| formula | symmetry | case | experiment | theory | result |
|---|---|---|---|---|---|
| rhombohedral CsSbF6 | R-3, no. 148 | - | - | r²SCAN+rVV10 | density 4.47 g/cm³; energy above competing phases -98 meV/atom; cohesive energy 3.95 eV/atom |
| monoclinic HgAg2I4 | P21, no. 4 | - | HgAg2I4 (I-4): density = 6.1 g/cm³ (298 K) | DFT (r2SCAN) | density 5.75 g/cm³; energy above competing phases 23 meV/atom; cohesive energy 1.92 eV/atom |
| cubic TlCl | Pm-3m, no. 221 | - | density = 7004 kg/m³ (303 K), cohesive energy = 117.5 kcal/mol (298 K) | r²SCAN+rVV10 | density 7.29 g/cm³; cohesive energy 3.05 eV/atom |
| Mg2IrH4 | Imm2 | - | - | DFT (r2SCAN) | density 5.72 g/cm³; cohesive energy 3.17 eV/atom; states at Fermi level 0.185 per eV per atom |
| orthorhombic Bi2BaS4 | Pnma, no. 62 | - | - | DFT (r2SCAN) | density 5.90 g/cm³; energy above competing phases -56 meV/atom; cohesive energy 3.69 eV/atom |
| monoclinic RbHClF | Cm, no. 8 | - | - | DFT (r2SCAN) | density 2.34 g/cm³ |
| orthorhombic SrCl2O4 | Ccce, no. 68 | - | SrCl2O4 (phase not stated): density = 3.23 g/cm³ (298 K) | r²SCAN+rVV10 | density 3.43 g/cm³; energy above competing phases 278 meV/atom; cohesive energy 3.30 eV/atom |
| SnBrCl | Pnma | - | - | r²SCAN+rVV10 | density 4.56 g/cm³; energy above competing phases -13 meV/atom; cohesive energy 3.12 eV/atom |
| orthorhombic WTaCsO6 | Ima2, no. 46 | without spin polarization | - | DFT (r2SCAN) | density 7.00 g/cm³; cohesive energy 6.47 eV/atom |
| tetragonal Os2LaGeSi | I4mm, no. 107 | - | - | r²SCAN+rVV10 | density 11.32 g/cm³; energy above competing phases 27 meV/atom; cohesive energy 6.67 eV/atom; states at Fermi level 0.46 per eV per atom |
| Na2Cu2ZrS4 | C2/m | - | - | r²SCAN+rVV10 | density 3.98 g/cm³; energy above competing phases -2 meV/atom; cohesive energy 4.43 eV/atom |
| rhombohedral Hg3Mg4F12 | R3, no. 146 | - | - | r²SCAN+rVV10 | density 5.32 g/cm³; energy above competing phases 98 meV/atom; cohesive energy 3.96 eV/atom |